When ordered Ge0.75Si0.25O2 (#148) is calculated with mBJ, the hole conductivity effective mass (directional harmonic mean) is 1.545 mₑ. We ran r2SCAN+D3(BJ) on B3P2As (#119) and found that its hole conductivity effective mass (directional harmonic mean) is 0.250 mₑ. We ran PBEsol on Cs2RbInF6 (#225) (under uniaxial strain of -4.5% in the [111] direction) (remark: doubtful) and found that its hole conductivity effective mass (directional harmonic mean) is 1.782 mₑ. When an isolated sheet of ordered Bi2S1.5Te1.5 (in-plane strain: +2.4%, biaxial) is calculated with PBE+D3(BJ) (remark: doubtful), the hole conductivity effective mass (directional harmonic mean) is 0.535 mₑ.